DFT results

## monoclinic MnAuSe4 (#10)
r²SCAN results
46 component of the elastic stiffness tensor in Voigt notation: -9.0 GPa